At the r2SCAN level, an O atom (bonded to 1 In, 1 Ga and 2 Zn; 3.34 Å from the defect) at an O vacancy with one H 4.8 Å away (charge -1; as H on metal; the missing O was bonded to 1 In and 2 Zn; the metals nearest to the vacant site are In at 1.4 Å, Zn at 2.0 Å, Zn at 2.5 Å, Zn at 3.1 Å and Zn at 3.3 Å) in amorphous In-Ga-Zn-O (In:Ga:Zn = 1:1:2) (remark: such values missed their lab check; a learned potential made the glass; metals trap two of the electrons, and in HSE06 such forms are almost never as stable as charge +1) shows an electric quadrupole coupling constant C_Q of the O-17 nucleus of -3.65 MHz and a ηQ of 0.35.
At the r2SCAN level, an O atom (bonded to 2 In and 2 Ga at 1.98 to 2.33 Å) in amorphous In-Ga-Zn-O (In:Ga:Zn = 2:1:2) (pristine structure from quench run 6) (remark: such values missed their lab check; a learned potential made the glass) shows an electric quadrupole coupling constant C_Q of the O-17 nucleus of 1.81 MHz and a ηQ of 0.27.
At the HSE06 on r²SCAN geometries level, an O atom (bonded to 3 Ga and 1 Zn at 1.85 to 2.18 Å) in amorphous gallium-zinc oxide (1:1 Ga:Zn) (pristine structure from quench run 5) (remark: such values missed their lab check; a learned potential made the glass) shows an electric quadrupole coupling constant C_Q of the O-17 nucleus of 3.28 MHz.
According to HSE06 on r²SCAN geometries, an O atom (bonded to 3 In; to 4 In without the defect; 2.98 Å from the defect) at an O vacancy holding two H (charge +2; as one H on metal and a hydroxyl; the missing O was bonded to 2 In and 1 Zn; nearest metals Zn at 1.8 Å, In at 2.2 Å, In at 2.5 Å, In at 3.4 Å and In at 3.4 Å) in amorphous indium-zinc oxide (5:1 In:Zn) (remark: such values missed their lab check; a learned potential made the glass) has an electric quadrupole coupling constant C_Q of the O-17 nucleus of 4.71 MHz.
At the LAK on r²SCAN geometries level, an O atom (bonded to 2 In and 1 Ga; to 3 In and 1 Ga without the defect; 2.44 Å from the defect) at an O vacancy (charge 0; the missing O was bonded to 2 In, 1 Ga and 1 Zn; nearest metals Zn at 1.7 Å, Ga at 2.0 Å, In at 2.4 Å, In at 2.6 Å and Ga at 3.2 Å) in amorphous In-Ga-Zn oxide (In:Ga:Zn = 4:1:1) (remark: such values missed their lab check; a learned potential made the glass; the sign means little, as η is near 1) shows an electric quadrupole coupling constant C_Q of the O-17 nucleus of -3.20 MHz.
According to HSE06 on r²SCAN geometries, an O atom (bonded to 4 Zn at 1.92 to 1.99 Å) in amorphous indium-zinc oxide (2:1 In:Zn) (pristine structure from quench run 3) (remark: such values missed their lab check; a learned potential made the glass; the sign means little, as η is near 1) has an electric quadrupole coupling constant C_Q of the O-17 nucleus of -1.10 MHz.
At the HSE06 on r²SCAN geometries level, an O atom (bonded to 2 Ga and 1 Zn at 1.80 to 1.95 Å) in amorphous gallium-zinc oxide (5:1 Ga:Zn) (pristine structure from quench run 7) (remark: such values missed their lab check; a learned potential made the glass) shows an electric quadrupole coupling constant C_Q of the O-17 nucleus of 4.40 MHz.
According to r2SCAN, an O atom (bonded to 3 Ga at 1.85 to 1.95 Å) (the highest in coupling of 3 such) in amorphous form of Ga2O3 (pristine structure from quench run 6) (remark: such values missed their lab check; a learned potential made the glass) has an electric quadrupole coupling constant C_Q of the O-17 nucleus of 6.40 MHz and a ηQ of 0.57.
According to LAK on r²SCAN geometries, an O atom (bonded to 1 In, 1 Ga and 2 Zn; 2.67 Å from the defect) at an O vacancy (charge +2; the missing O was bonded to 2 In, 1 Ga and 1 Zn; nearest metals In at 1.9 Å, Ga at 2.0 Å, In at 2.6 Å, In at 2.9 Å and Zn at 3.2 Å) in amorphous In-Ga-Zn oxide (In:Ga:Zn = 3:1:2) (remark: such values missed their lab check; a learned potential made the glass; includes a lasting rearrangement of the glass) has an electric quadrupole coupling constant C_Q of the O-17 nucleus of -2.55 MHz.
At the LAK on r²SCAN geometries level, an O atom (bonded to 3 In; 3.98 Å from the defect) at an O vacancy holding one H (charge -1; as H on metal; the missing O was bonded to 4 In; nearest metals In at 1.9 Å, In at 2.2 Å, In at 2.4 Å, In at 2.4 Å and In at 3.4 Å) in amorphous In2O3 (remark: such values missed their lab check; a learned potential made the glass; it may ionize in a larger cell; metals trap two of the electrons, and in HSE06 such forms are almost never as stable as charge +1; includes a lasting rearrangement of the glass) shows an electric quadrupole coupling constant C_Q of the O-17 nucleus of 4.48 MHz.
At the HSE06 on r²SCAN geometries level, an O atom (bonded to 1 In and 2 Ga; 2.94 Å from the defect) at an O vacancy (charge +2; the missing O was bonded to 1 In and 2 Ga; nearest metals Ga at 2.2 Å, Ga at 2.4 Å, Ga at 2.8 Å, Ga at 2.8 Å and In at 2.9 Å) in amorphous indium-gallium oxide (1:5 In:Ga) (remark: such values missed their lab check; a learned potential made the glass) shows an electric quadrupole coupling constant C_Q of the O-17 nucleus of 7.28 MHz.
According to HSE06 on r²SCAN geometries, an O atom (bonded to 3 Ga at 1.84 to 1.90 Å) in amorphous gallium-zinc oxide (2:1 Ga:Zn) (pristine structure from quench run 7) (remark: such values missed their lab check; a learned potential made the glass) has an electric quadrupole coupling constant C_Q of the O-17 nucleus of 5.30 MHz.
At the HSE06 on r²SCAN geometries level, an O atom (bonded to 4 In; 3.40 Å from the defect) at interstitial H (charge -1; as H on metal; nearest metals In at 1.8 Å, In at 2.8 Å, Zn at 2.9 Å, Ga at 3.2 Å and In at 3.2 Å) in amorphous In-Ga-Zn-O (In:Ga:Zn = 10:1:1) (remark: such values missed their lab check; a learned potential made the glass; usually not the lowest form at this charge; includes a lasting rearrangement of the glass) shows an electric quadrupole coupling constant C_Q of the O-17 nucleus of -2.95 MHz.
According to r2SCAN, an O atom (bonded to 4 Zn at 1.98 to 2.04 Å) in amorphous gallium-zinc oxide (1:5 Ga:Zn) (pristine structure from quench run 4) (remark: such values missed their lab check; a learned potential made the glass) has an electric quadrupole coupling constant C_Q of the O-17 nucleus of -1.52 MHz and a ηQ of 0.68.
At the LAK on r²SCAN geometries level, an O atom (bonded to 2 In and 1 Ga; 2.77 Å from the defect) at an O vacancy (charge 0; the missing O was bonded to 2 In and 1 Ga; nearest metals Ga at 1.6 Å, In at 1.7 Å, In at 2.7 Å, In at 2.9 Å and Ga at 3.4 Å) in amorphous indium-gallium oxide (1:2 In:Ga) (remark: such values missed their lab check; a learned potential made the glass; the sign means little, as η is near 1) shows an electric quadrupole coupling constant C_Q of the O-17 nucleus of 5.14 MHz.
At the HSE06 on r²SCAN geometries level, an O atom (bonded to 1 In and 3 Zn; 3.19 Å from the defect) at interstitial H (charge -1; as a hydroxyl; nearest metals Zn at 2.4 Å, Zn at 2.5 Å, In at 2.9 Å, Zn at 3.0 Å and In at 3.1 Å) in amorphous In-Zn oxide (In:Zn = 1:2) (remark: such values missed their lab check; a learned potential made the glass; it may ionize in a larger cell; metals trap two of the electrons, and in HSE06 such forms are almost never as stable as charge +1; includes a lasting rearrangement of the glass) shows an electric quadrupole coupling constant C_Q of the O-17 nucleus of -2.71 MHz.
According to LAK on r²SCAN geometries, an O atom (bonded to 1 In and 3 Zn; 2.22 Å from the defect) at an O vacancy (charge +2; the missing O was bonded to 1 In, 1 Ga and 2 Zn; nearest metals Zn at 2.1 Å, Zn at 2.3 Å, Ga at 2.3 Å, In at 2.6 Å and Ga at 2.9 Å) in amorphous In-Ga-Zn oxide (In:Ga:Zn = 1:1:4) (remark: such values missed their lab check; a learned potential made the glass) has an electric quadrupole coupling constant C_Q of the O-17 nucleus of -2.35 MHz.
At the r2SCAN level, an O atom (bonded to 1 In, 1 Ga and 2 Zn; 2.63 Å from the defect) at an O vacancy (charge 0; the missing O was bonded to 1 In, 1 Ga and 2 Zn; nearest metals Ga at 1.4 Å, Zn at 1.6 Å, Zn at 1.7 Å, In at 2.7 Å and Zn at 3.3 Å) in amorphous In-Ga-Zn-O (In:Ga:Zn = 5:1:6) (remark: such values missed their lab check; a learned potential made the glass) shows an electric quadrupole coupling constant C_Q of the O-17 nucleus of -2.58 MHz and a ηQ of 0.62.
According to LAK on r²SCAN geometries, an O atom (bonded to 2 In and 2 Zn; 3.58 Å from the defect) at interstitial H (charge +1; as a hydroxyl; nearest metals In at 2.4 Å, Zn at 2.5 Å, Zn at 2.6 Å, In at 2.6 Å and In at 2.6 Å) in amorphous In-Ga-Zn-O (In:Ga:Zn = 3:1:1) (remark: such values missed their lab check; a learned potential made the glass) has an electric quadrupole coupling constant C_Q of the O-17 nucleus of -1.56 MHz.
At the HSE06 on r²SCAN geometries level, an O atom (bonded to 3 Ga at 1.87 to 1.93 Å) in amorphous In-Ga-Zn-O (In:Ga:Zn = 1:4:1) (pristine structure from quench run 5) (remark: such values missed their lab check; a learned potential made the glass) shows an electric quadrupole coupling constant C_Q of the O-17 nucleus of 6.20 MHz.
According to HSE06 on r²SCAN geometries, an O atom (bonded to 1 Ga and 3 Zn; 3.30 Å from the defect) at an O vacancy holding one H (charge +1; as H on metal; the missing O was bonded to 1 Ga and 2 Zn; nearest metals Ga at 1.7 Å, Zn at 1.9 Å, Zn at 3.3 Å, Zn at 3.3 Å and Ga at 3.3 Å) in amorphous Ga-Zn oxide (Ga:Zn = 1:2) (remark: such values missed their lab check; a learned potential made the glass) has an electric quadrupole coupling constant C_Q of the O-17 nucleus of -1.68 MHz.
At the LAK on r²SCAN geometries level, an O atom (bonded to 3 In and 1 Zn; 3.76 Å from the defect) (the higher in coupling of 2 such) at interstitial H (charge -1; as a hydroxyl; nearest metals Zn at 2.3 Å, Zn at 2.4 Å, Ga at 2.7 Å, Zn at 2.9 Å and Ga at 3.0 Å) in amorphous In-Ga-Zn-O (In:Ga:Zn = 2:1:3) (remark: such values missed their lab check; a learned potential made the glass; it may ionize in a larger cell; metals trap two of the electrons, and in HSE06 such forms are almost never as stable as charge +1) shows an electric quadrupole coupling constant C_Q of the O-17 nucleus of 2.21 MHz.
According to r2SCAN, an O atom (bonded to 2 Ga and 1 Zn; 3.91 Å from the defect) at interstitial H (charge -1; as H on metal; nearest metals Ga at 1.6 Å, Ga at 2.3 Å, Ga at 2.5 Å, Ga at 2.7 Å and Ga at 3.0 Å) in amorphous In-Ga-Zn oxide (In:Ga:Zn = 2:3:1) (remark: such values missed their lab check; a learned potential made the glass; usually not the lowest form at this charge) has an electric quadrupole coupling constant C_Q of the O-17 nucleus of 5.60 MHz and a ηQ of 0.77.
According to LAK on r²SCAN geometries, an O atom (bonded to 3 In and 2 Zn; to 3 In without the defect; 3.49 Å from the defect) at an O vacancy with one H 4.1 Å away (charge -1; as H on metal; the missing O was bonded to 2 In and 2 Zn; the metals nearest to the vacant site are Zn at 1.6 Å, In at 1.8 Å, In at 2.5 Å, In at 3.1 Å and Zn at 3.3 Å) in amorphous indium-zinc oxide (1:1 In:Zn) (remark: such values missed their lab check; a learned potential made the glass; metals trap two of the electrons, and in HSE06 such forms are almost never as stable as charge +1) has an electric quadrupole coupling constant C_Q of the O-17 nucleus of -0.50 MHz.